First-principles data

r²SCAN gives U2Ni3Be [P63/mmc] a formation energy of -0.27 eV atom⁻¹.
r²SCAN+U predicts that ilmenite CdSnO3 [R-3] has a formation energy of -1.73 eV atom⁻¹.